α-quartz silicon(IV) oxide, Zr_Si–Hf_Si complex, charge -1, spin 1/2, about C1 symmetry, nucleus: O with 1 Si at 1.58 Å and 1 Hf at 1.95 Å, 3.7 Å from the atom with the most spin by HSE (remark: a lower, rearranged state exists) -> principal ¹⁷O hyperfine value (smallest in size) -21.2 MHz, principal ¹⁷O hyperfine value (middle in size) -22.2 MHz, principal ¹⁷O hyperfine value (largest in size) -29.9 MHz, core-polarization part of the isotropic ¹⁷O hyperfine coupling 1.46 MHz
sapphire (aluminum(III) oxide), Cr_Al center, charge +1, spin 1, about C1 symmetry, nucleus: O with 1 Cr at 1.87 Å and 3 Al at 1.88 to 2.01 Å, 1.87 Å from the atom with the most spin by HSE -> principal ¹⁷O hyperfine value (smallest in size) 2.24 MHz, principal ¹⁷O hyperfine value (middle in size) -2.38 MHz, principal ¹⁷O hyperfine value (largest in size) 7.30 MHz, core-polarization part of the isotropic ¹⁷O hyperfine coupling 0.61 MHz
ferroelectric orthorhombic hafnium(IV) oxide, N_O–N_O complex, charge +1, spin 1/2, on the O site with 3 Hf at a mean 2.10 Å and the O site with 3 Hf at a mean 2.10 Å, about C1 symmetry, nucleus: O with 4 Hf at 2.10 to 2.31 Å, 2.52 Å from the atom with the most spin by HSE (remark: the electron may be partly the host's own) -> principal ¹⁷O hyperfine value (smallest in size) -2.34 MHz, principal ¹⁷O hyperfine value (middle in size) -2.49 MHz, principal ¹⁷O hyperfine value (largest in size) -7.06 MHz, core-polarization part of the isotropic ¹⁷O hyperfine coupling 0.85 MHz
magnesium monoxide, V_Mg–Ti_Mg complex, charge +2, spin 1, about C2v symmetry, nucleus: O with 5 Mg at 2.04 to 2.07 Å, 3.03 Å from the atom with the most spin, mean of 2 alike by HSE (remark: HSE06, which gave the structure, may spread the hole too far) -> principal ¹⁷O hyperfine value (smallest in size) 1.19 MHz, principal ¹⁷O hyperfine value (middle in size) 3.13 MHz, principal ¹⁷O hyperfine value (largest in size) -25.4 MHz, core-polarization part of the isotropic ¹⁷O hyperfine coupling 8.47 MHz
m-zirconium(IV) oxide, Y_Zr center, charge +1, spin 1, about C1 symmetry, nucleus: O with 3 Zr at 2.07 to 2.14 Å, 5.01 Å from the atom with the most spin by HSE (remark: a lower, rearranged state exists) -> principal ¹⁷O hyperfine value (smallest in size) -0.01 MHz, principal ¹⁷O hyperfine value (middle in size) 0.14 MHz, principal ¹⁷O hyperfine value (largest in size) -6.68 MHz, core-polarization part of the isotropic ¹⁷O hyperfine coupling 1.87 MHz
HfZrO4 (Pc), Al on Hf's site next to F on O's site, polar orthorhombic phase, Hf and Zr in alternate (001) planes, charge -1, spin 1/2, on the O site with 2 Hf and 1 Zr at a mean 2.11 Å, about C1 symmetry, nucleus: O with 2 Zr at 2.13 to 2.18 Å and 2 Hf at 2.13 to 2.29 Å, 2.18 Å from the atom with the most spin by HSE -> principal ¹⁷O hyperfine value (smallest in size) -2.83 MHz, principal ¹⁷O hyperfine value (middle in size) -3.42 MHz, principal ¹⁷O hyperfine value (largest in size) -20.2 MHz, core-polarization part of the isotropic ¹⁷O hyperfine coupling 3.37 MHz